* monoclinic MgAgCl₃ (P2₁/m, monoclinic): DFT-PBEsol heat of formation -1.3 eV/atom
* Sr3MgIn (Cmcm): PET-OMAD-S (machine-learned potential) heat of formation -0.2 eV/atom
* MnAgIn2Se2S2 (Fmm2): DFT-PBEsol heat of formation -0.4 eV/atom
* hexagonal Ba₅Zn₃Cd₃ (P-6m2, hexagonal): PET-OMat-S (machine-learned potential) heat of formation -0.2 eV/atom